[r2SCAN+D3(BJ)] C2SbO3 [C2/m] (remark: doubtful): CBM effective mass = 1.99 m0